DFT results

[r2SCAN] La5Pt2Sn (I4/mcm): g(EF) = 0.83 per eV per atom